{"compound": "strontium platinum germanide (Sr₂PtGe)", "space_group": "No. 38", "method": "r²SCAN+rVV10", "magnetic moment per atom [Bohr magnetons per atom]": 0.00}
{"compound": "TlBi23Al8O48", "space_group": "P1", "method": "r²SCANh", "magnetic moment per atom [Bohr magnetons per atom]": 0.00}
{"compound": "La-Ru-Pt-In compound La₃RuPt₂In₃", "space_group": "No. 189", "method": "LDA", "magnetic moment per atom [Bohr magnetons per atom]": 0.00}
{"compound": "PdMn₈Si₁₅O₄₀", "space_group": "No. 2", "method": "r²SCAN+U", "remark": "the magnetic order is undecided", "magnetic moment per atom [Bohr magnetons per atom]": 0.00}
{"compound": "Na15Sc7Ir8O30", "space_group": "C2/m", "method": "HSE06", "magnetic moment per atom [Bohr magnetons per atom]": 0.00}
{"compound": "magnesium cadmium oxide (Mg₃CdO₄)", "space_group": "No. 31", "method": "r²SCANh", "magnetic moment per atom [Bohr magnetons per atom]": 0.00}
{"compound": "Ba₃SiTe₅", "space_group": "No. 130", "method": "r²SCAN", "magnetic moment per atom [Bohr magnetons per atom]": 0.00}
{"compound": "BaCuGeN", "space_group": "P4/nmm", "method": "PBEsol", "magnetic moment per atom [Bohr magnetons per atom]": 0.00}